Simulation summary

Calculations on indium diffusion by exchange with a vacancy in Al3Ni2 (P-3m1) (on Al's site, paired with a vacancy of Al) with optB86b-vdW on r²SCAN geometries (remark: the same calculation in r2SCAN missed its lab check; an upper bound) yield an activation energy of diffusion at a fixed vacancy concentration of 0.55 eV. With PBEsol on r²SCAN geometries, we obtain for Mn migration by the vacancy mechanism in Ru2Al3 (I4/mmm) (on Al's site, paired with a vacancy of Al) (remark: the same calculation in r2SCAN missed its lab check; an upper bound) an activation energy of diffusion at a fixed vacancy concentration of 0.84 eV. Calculations on cadmium diffusion by exchange with a vacancy in HfN (Fm-3m) (on Hf's site, paired with a vacancy of Hf) with RPBE on r²SCAN geometries (remark: the same calculation in r2SCAN missed its lab check) yield an activation energy of diffusion at a fixed vacancy concentration of 3.95 eV. With RPBE on r²SCAN geometries, we obtain for bismuth diffusion by exchange with a vacancy in AlIr (Pm-3m) (on Al's site, paired with a vacancy of Al) (remark: the same calculation in r2SCAN missed its lab check; an upper bound) an activation energy of diffusion at a fixed vacancy concentration of 1.24 eV. Calculations on Re migration by the vacancy mechanism in Ti2N (P42/mnm) (on Ti's site, paired with a vacancy of Ti) with PBEsol on r²SCAN geometries (remark: the same calculation in r2SCAN missed its lab check) yield an activation energy of diffusion at a fixed vacancy concentration of 3.32 eV. Calculations on Rh migration by the vacancy mechanism in TaC (Fm-3m) (on Ta's site, paired with a vacancy of Ta) with r²SCAN (remark: this method missed its lab check) yield an activation energy of diffusion at a fixed vacancy concentration of 4.29 eV. Calculations on lanthanum diffusion by exchange with a vacancy in TiRu (Pm-3m) (starting from La on Ru's site and a vacancy of Ru, whose lowest pair has La moved to Ti's site) with RPBE on r²SCAN geometries (remark: the same calculation in r2SCAN missed its lab check; a structure wasn't relaxed in its final electronic state; may not be converged with the cell's size; an upper bound) yield an activation energy of diffusion at a fixed vacancy concentration of 2.91 eV. Calculations on antimony diffusion by exchange with a vacancy in NbC (Fm-3m) (on C's site, paired with a vacancy of C) with r²SCAN (remark: this method missed its lab check) yield an activation energy of diffusion at a fixed vacancy concentration of 3.21 eV. With PBEsol on r²SCAN geometries, we obtain for yttrium diffusion by exchange with a vacancy in Mo2C (Pbcn) (on Mo's site, paired with a vacancy of Mo, axes a < c < b) (remark: the same calculation in r2SCAN missed its lab check) an activation energy of diffusion at a fixed vacancy concentration of 2.52 eV. With optB86b-vdW on r²SCAN geometries, we obtain for rhenium diffusion by exchange with a vacancy in AlTi2N (P6_3/mmc) (on Al's site, paired with a vacancy of Al) (remark: the same calculation in r2SCAN missed its lab check) an activation energy of diffusion at a fixed vacancy concentration of 1.01 eV. Calculations on cobalt diffusion by exchange with a vacancy in AlOs (Pm-3m) (on Al's site, paired with a vacancy of Al) with r²SCAN (remark: this method missed its lab check; an upper bound) yield an activation energy of diffusion at a fixed vacancy concentration of 3.90 eV. Calculations on Co migration by the vacancy mechanism in MoSi2 (I4/mmm) (on Mo's site, paired with a vacancy of Mo) with r²SCAN (remark: this method missed its lab check; may not be converged with the cell's size; an upper bound; a lower path may be missing) yield an activation energy of diffusion at a fixed vacancy concentration of 6.20 eV.